Computed values

Task: estimate the collision-limit rate theory on ωB97M-V//ωB97X-D3(BJ) result for the gas-phase proton-transfer reaction VCl$_4$ + HCOOH → V(HCOO)Cl$_3$ + HCl (remark: this method missed its lab check on rates; no saddle was found, and the real rate may be far lower; a second search found a slower path, over a saddle).
Answer: decadic logarithm of an upper limit on the probability that a collision results in reaction at 100 °C in the high-pressure limit -3.1, decadic logarithm of an upper limit on the probability that a collision results in reaction at 200 °C in the high-pressure limit -2.6, decadic logarithm of an upper limit on the probability that a collision results in reaction at 300 °C in the high-pressure limit -2.2 and decadic logarithm of an upper limit on the probability that a collision results in reaction at 400 °C in the high-pressure limit -1.9

Task: estimate the collision-limit rate theory on ωB97M-V//ωB97X-D3(BJ) result for the exchange reaction NbH$_3$Cl$_2$(g) + BH$_3$(g) → NbH$_4$Cl(g) + BH$_2$Cl(g) (remark: not checked against measurements; no saddle was found, and the real rate may be far lower; the pair may be trapped as a complex).
Answer: decadic logarithm of an upper limit on the probability that a collision results in reaction at 100 °C in the high-pressure limit -14.2, decadic logarithm of an upper limit on the probability that a collision results in reaction at 200 °C in the high-pressure limit -11.0, decadic logarithm of an upper limit on the probability that a collision results in reaction at 300 °C in the high-pressure limit -8.9 and decadic logarithm of an upper limit on the probability that a collision results in reaction at 400 °C in the high-pressure limit -7.4

Q: What does collision-limit rate theory on ωB97M-V//ωB97X-D3(BJ) give for the gas-phase proton-transfer reaction Mo(NH$_2$)$_3$Cl$_2$ + NH$_3$ → Mo(NH$_2$)$_4$Cl + HCl (remark: this method missed its lab check on rates; no saddle was found, and the real rate may be far lower; a second search found a slower path, over a saddle)?
A: The decadic logarithm of an upper limit on the probability that a collision results in reaction at 100 °C in the high-pressure limit is -9.7, the decadic logarithm of an upper limit on the probability that a collision results in reaction at 200 °C in the high-pressure limit is -7.5, the decadic logarithm of an upper limit on the probability that a collision results in reaction at 300 °C in the high-pressure limit is -6.0 and the decadic logarithm of an upper limit on the probability that a collision results in reaction at 400 °C in the high-pressure limit is -5.0.

Q: What does collision-limit rate theory on ωB97M-V//ωB97X-D3(BJ) give for the vapor-phase conversion of InCl$_3$ to In(CH$_3$CH(CH$_3$)O)Cl$_2$ by protonolysis with CH$_3$CH(CH$_3$)OH (byproduct HCl) (remark: this method missed its lab check on rates; no saddle was found, and the real rate may be far lower)?
A: The decadic logarithm of an upper limit on the probability that a collision results in reaction at 100 °C in the high-pressure limit is -11.6, the decadic logarithm of an upper limit on the probability that a collision results in reaction at 200 °C in the high-pressure limit is -9.5, the decadic logarithm of an upper limit on the probability that a collision results in reaction at 300 °C in the high-pressure limit is -8.1 and the decadic logarithm of an upper limit on the probability that a collision results in reaction at 400 °C in the high-pressure limit is -7.2.

Q: What does collision-limit rate theory on ωB97M-V//ωB97X-D3(BJ) give for the gas-phase proton-transfer reaction CuCl + CH$_3$CH$_2$OH → Cu(CH$_3$CH$_2$O) + HCl (remark: this method missed its lab check on rates; no saddle was found, and the real rate may be far lower; the pair may be trapped as a complex)?
A: The decadic logarithm of an upper limit on the probability that a collision results in reaction at 100 °C in the high-pressure limit is -17.7, the decadic logarithm of an upper limit on the probability that a collision results in reaction at 200 °C in the high-pressure limit is -14.0, the decadic logarithm of an upper limit on the probability that a collision results in reaction at 300 °C in the high-pressure limit is -11.5 and the decadic logarithm of an upper limit on the probability that a collision results in reaction at 400 °C in the high-pressure limit is -9.9.